First-principles data

Task: estimate the r²SCANh result for LiSr2Al(CN2)4 (space group I-42m, no. 121).
Answer: volume 13.3 Å^3/atom

Q: What does r2SCAN give for SrAg6Al4Ge2O12 (space group Cm, no. 8)?
A: The volume is 12.7 Å^3/atom.